According to r2SCAN+D3(BJ), Sr4CaZn [P4/mmm] has a ΔHf of -0.04 eV per atom. According to HSE06 hybrid DFT, Mo4Ag3O12 [Im-3] (remark: doubtful: it includes the strain energy of another functional's geometry) has a ΔHf of -1.46 eV per atom. At the TM level, SrAuBi [R3m] (remark: doubtful: it includes the strain energy of another functional's geometry) shows a ΔHf of -0.62 eV per atom. At the HSE06 hybrid DFT level, Nb2MoIrO8 [Imm2] (remark: doubtful: it includes the strain energy of another functional's geometry) shows a ΔHf of -2.12 eV per atom. At the GAM level, BaLaP2O8 [P-3m1] shows a ΔHf of -2.50 eV per atom. According to GAM, PbZn₄SSe₄ [I-4m2] has a ΔHf of -0.48 eV per atom. At the r2SCAN meta-GGA level, Zn₂Si₂PSb₂As [P1] (P1 ordering, 50% unlike pairs) shows a ΔHf of -0.12 eV per atom. According to PET-OMat-S (machine-learned potential), Ca₃Ga₄Sn₂ [C2/m] has a ΔHf of -0.47 eV per atom.